{"formula": "rhombohedral ordered Ge0.125Si0.875", "sg": "R3m, rhombohedral", "case": "In_Si defect (site 1 of 7), site fraction 1/28", "xc": "PBEsol", "remark": "doubtful: the moment doesn't fit the electron count, so bands are partly filled on this k-mesh", "M_tot per cell [μB]": 0.558, "maximum local spin moment [μB]": 0.068}
{"formula": "trigonal LiNbO3", "case": "Cl_O defect, site fraction 1/24", "xc": "PBEsol", "remark": "doubtful", "M_tot per cell [μB]": 0.136, "maximum local spin moment [μB]": 0.024}
{"formula": "γ-LiAlO2", "case": "V_Li^{0} defect, simulation box of 32 atoms", "xc": "PBEsol", "M_tot per cell [μB]": 1, "maximum local spin moment [μB]": 0.140}
{"formula": "trigonal ordered In0.25Ga0.75Se", "sg": "P3m1, trigonal", "case": "Sn_Ga defect (site 3 of 3), 8.33% Sn doping", "xc": "LDA", "remark": "doubtful", "M_tot per cell [μB]": 0.009, "maximum local spin moment [μB]": 0.001}